| Compound | Theory | q_Hirshfeld(Ti) in product 1 [e] | Si-Cl bond length in the second product (bond formed by the reaction) [Å] | Mayer bond order of the new Si-Cl bond in the second product | q(Si) (Hirshfeld, second product) [e] |
|---|---|---|---|---|---|
| gas-phase abstraction Ti(N(CH3)2)2Cl2 + SiH3 → Ti(N(CH3)2)2Cl + SiH3Cl | ωB97X-D3(BJ) | 0.46 | 2.05 | 1.13 | 0.34 |